{"compound": "low quartz (SiO2)", "system": "point defect Nb_Si, charge 0, spin 1/2, about C2 symmetry, nucleus: O with 1 Si at 1.61 Å and 1 Nb at 1.89 Å, 1.89 Å from the atom with the most spin, mean of 2 alike", "method": "r2SCAN on HSE06 geometries", "remark": "in a test radical the isotropic part was over 25% off the all-electron value", "isotropic ¹⁷O hyperfine coupling a [MHz]": -2.53, "axial ¹⁷O hyperfine coupling b (A∥ = a + 2b) [MHz]": -7.59}
{"compound": "InGaZnO4 (indium gallium zinc oxide)", "space_group": "P2/m", "system": "v_Ga-W_In pair, Ga and Zn ordered in rows, charge +1, spin 1/2, on the In site with 6 O at a mean 2.19 Å, about C1 symmetry, nucleus: O with 2 Ga at 1.88 to 1.91 Å and 1 Zn at 2.00 Å, 2.59 Å from the atom with the most spin", "method": "r2SCAN on HSE06 geometries", "remark": "not fully relaxed; in a test radical the isotropic part was over 25% off the all-electron value", "isotropic ¹⁷O hyperfine coupling a [MHz]": -6.53, "axial ¹⁷O hyperfine coupling b (A∥ = a + 2b) [MHz]": -8.02}
{"compound": "monoclinic HfO2", "space_group": "P21/c", "system": "Au on Hf's site, charge -2, spin 1/2, about C1 symmetry, nucleus: O with 3 Hf at 2.13 to 2.18 Å and 1 Au at 2.23 Å, 2.23 Å from the atom with the most spin", "method": "PBEsol on HSE06 geometries", "isotropic ¹⁷O hyperfine coupling a [MHz]": -64.6, "axial ¹⁷O hyperfine coupling b (A∥ = a + 2b) [MHz]": -20.0, "quadrupole coupling eQVzz/h of ¹⁷O [MHz]": -2.60, "net spin on the atom (in its Voronoi cell) [electrons]": 0.127}
{"compound": "alpha-Al2O3", "space_group": "R-3c", "system": "interstitial Fe, charge +3, spin 1/2, about Ci symmetry, nucleus: O with 4 Al at 1.85 to 1.97 Å, 3.27 Å from the atom with the most spin, mean of 2 alike", "method": "HSE06", "isotropic ¹⁷O hyperfine coupling a [MHz]": -1.12, "axial ¹⁷O hyperfine coupling b (A∥ = a + 2b) [MHz]": -0.43, "quadrupole coupling eQVzz/h of ¹⁷O [MHz]": 2.54, "field-gradient asymmetry η": 0.40, "net spin on the atom (in its Voronoi cell) [electrons]": 0.001, "net p spin on the atom (in its PAW sphere) [electrons]": 0.001}